DFT results

Within DFT-LDA, Ba2RuZnO6 (space group Fm-3m) (-1% uniaxial deformation along [111]) (remark: not the ground state) is found to have a density of states within about 0.2 eV of the Fermi level of 0.601 states/eV per atom, a spin polarisation near the Fermi level of 63.40 % and a largest spin moment on one atom of 1.050 μB.